When strontium hydride bromide (#129) is calculated with r2SCAN, the formation enthalpy is -1.61 eV/atom.